We ran r²SCAN+U on Ni10Co5O16 [C2] and found that its bulk modulus is 193 GPa.
When AgInS2 [Pna21] is calculated with r²SCAN+rVV10, the bulk modulus is 62 GPa. As measured, AgInS2 (chalcopyrite, I-42d) has a bulk modulus of 54.1 GPa.
We ran DFT (r2SCAN) on Ba12Ru2O15 [C2/m] and found that its bulk modulus is 87 GPa.
When Ru1 Sn2 Sr1 [Cmcm] is calculated with DFT (r2SCAN), the bulk modulus is 64 GPa.
We ran r²SCAN+U on Fe1 Li2 O4 Si1 [Pmn2₁] and found that its bulk modulus is 98 GPa.
We ran r²SCAN+rVV10 on rhombohedral CsGeCl₃ [R3m] and found that its bulk modulus is 15 GPa.
We ran DFT (r2SCAN) on Gd1 S6 Sc1 Sr1 Zr1 [Pmc2₁] and found that its bulk modulus is 61 GPa.
When Al7 C3 N3 [P6₃mc] is calculated with DFT (r2SCAN), the bulk modulus is 181 GPa.
We ran DFT (r2SCAN) on B2 Cd2 Co1 Rh4 Si1 [P4/mbm] and found that its bulk modulus is 218 GPa.
When Al3 Br2 Li2 Na1 Sb2 Te2 [P4̄m2] is calculated with r²SCAN+rVV10, the bulk modulus is 31 GPa.
When P1 Re1 Ta2 [I4̄2m] is calculated with r²SCAN+rVV10, the bulk modulus is 270 GPa.
We ran DFT (r2SCAN) on KSbO3-type Bi₃Ir₃O₁₁ and found that its bulk modulus is 153 GPa.